Y5Bi4Se [I4/m]
functional: r2SCAN+rVV10
mean interband ε2 from 800 to 2500 nm: 4.1

Ta5Cr4Mn [P4/mmm]
functional: r²SCAN
mean interband ε2 from 800 to 2500 nm: 33

tetragonal Ta-Nb-Rh compound Ta2NbRh9 [P4/mmm, No. 123]
functional: r²SCAN
mean interband ε2 from 800 to 2500 nm: 31

Mg2Ir5InB2 [P4/mbm]
functional: r²SCAN
mean interband ε2 from 800 to 2500 nm: 23

hexagonal titanium aluminum germanide (Ti6AlGe) [P-6m2, No. 187]
functional: r²SCAN
mean interband ε2 from 800 to 2500 nm: 45

MgRh4Zn2Sn [P4/mmm]
functional: r²SCAN
mean interband ε2 from 800 to 2500 nm: 17

tetragonal Ti-Mo-Co compound Ti4MoCo3 [P4/mmm, No. 123]
functional: r²SCAN
mean interband ε2 from 800 to 2500 nm: 34

rock-salt tin monoarsenide [Fm-3m, No. 225]
functional: r²SCAN
mean interband ε2 from 800 to 2500 nm: 5.3

BaSrAs3 [Cmmm]
functional: r2SCAN+rVV10
mean interband ε2 from 800 to 2500 nm: 15

SrAu2Si2 [I4/mmm]
functional: r²SCAN
mean interband ε2 from 800 to 2500 nm: 17

tetragonal Ba-In-Ga-Al compound Ba2In3GaAl4 [P-4m2, No. 115]
functional: r²SCAN
mean interband ε2 from 800 to 2500 nm: 24

orthorhombic Hf-Bi compound Hf3Bi [Cmcm, No. 63]
functional: r²SCAN
mean interband ε2 from 800 to 2500 nm: 33

hexagonal magnesium ruthenium phosphide (MgRuP) [P-62m, No. 189]
functional: r²SCAN
mean interband ε2 from 800 to 2500 nm: 20

tetragonal Sc4Ca2As3O2 [I4/mmm, No. 139]
functional: r²SCAN
mean interband ε2 from 800 to 2500 nm: 11

monoclinic iridium platinum germanide (IrPtGe2) [P21/m, No. 11]
functional: r²SCAN
mean interband ε2 from 800 to 2500 nm: 14

Ti2Cu3 [P4/nmm]
functional: r²SCAN
mean interband ε2 from 800 to 2500 nm: 28

Y3Ru2Si3 [Cmcm]
functional: r²SCAN
mean interband ε2 from 800 to 2500 nm: 26

PdAu15 [P-6m2]
functional: r²SCAN
mean interband ε2 from 800 to 2500 nm: 8.4

W2Ni6Ru [C2/m]
functional: r²SCAN
mean interband ε2 from 800 to 2500 nm: 62

LaZrIr [P4/nmm]
functional: r²SCAN
mean interband ε2 from 800 to 2500 nm: 20

orthorhombic Y-Pd-Au compound YPd5Au2 [Pbam, No. 55]
functional: r²SCAN
mean interband ε2 from 800 to 2500 nm: 40

tetragonal yttrium nickel iridium phosphide (Y2Ni3IrP4) [P-4m2, No. 115]
functional: r²SCAN
mean interband ε2 from 800 to 2500 nm: 32

hexagonal Zr-Ni-Rh-Al compound Zr3NiRh2Al3 [P-62m, No. 189]
functional: r²SCAN
mean interband ε2 from 800 to 2500 nm: 31

hexagonal Fe-Au compound FeAu5 [P-62m, No. 189]
functional: r²SCAN
mean interband ε2 from 800 to 2500 nm: 27

rhombohedral silver indium phosphide (Ag4InP10) [R3m, No. 160]
functional: r²SCAN
mean interband ε2 from 800 to 2500 nm: 3.1

tetragonal Zr-Cu-Al compound ZrCuAl2 [P4/mmm, No. 123]
functional: r²SCAN
mean interband ε2 from 800 to 2500 nm: 21

rhombohedral Ca-In compound Ca4In3 [R-3, No. 148]
functional: r²SCAN
mean interband ε2 from 800 to 2500 nm: 48

tetragonal Mo2PrSi2C [P4/mmm, No. 123]
functional: r²SCAN
mean interband ε2 from 800 to 2500 nm: 30

Y2Au3Al4Sn [P-4m2]
functional: r²SCAN
mean interband ε2 from 800 to 2500 nm: 29

CoRh4Zn2Ge [P4/mmm]
functional: r²SCAN
mean interband ε2 from 800 to 2500 nm: 30

rhombohedral gallium aluminum germanide (Ga12Al6Ge) [R-3, No. 148]
functional: r²SCAN
mean interband ε2 from 800 to 2500 nm: 96

tetragonal calcium zirconium iridium germanide (Ca2ZrIr4Ge3) [P-4m2, No. 115]
functional: r²SCAN
mean interband ε2 from 800 to 2500 nm: 22